{"formula": "clean Ir(111)", "case": "Cl atom (bonded to W) of intact adsorbed WCl5, surface concentration Γ = 0.98 nm⁻²", "xc": "r2SCAN on r2SCAN+rVV10 geometries", "remark": "a charge-transfer final state, so the main line may lie higher", "q_Bader(Cl) with the core hole (hole charge included) [e]": 0.04, "increase in the adsorbate's Bader electron population with the core hole (an overestimate of the charge transfer)": 0.89}
{"formula": "clean NiSi(010) slab (Miller indices referred to the Pnma cell with b shortest)", "case": "Cl atom (in Cl4W; bonded to W, and to Ni of the surface; Cl-W 2.31 Å, Cl-surface Ni 2.29 Å) of reacted WCl5 (split into Cl4W (on Ni and Si) and Cl (on Si)), surface concentration Γ = 0.89 nm⁻²", "xc": "r2SCAN on r2SCAN+rVV10 geometries", "remark": "the thin slab distorts; the surface is metastable, as it has a lower form; other products may be lower", "ground-state partial charge on Cl from Bader analysis [e]": -0.52, "q_Bader(Cl) with the core hole (hole charge included) [e]": -0.03, "increase in the adsorbate's Bader electron population with the core hole (an overestimate of the charge transfer)": 0.74}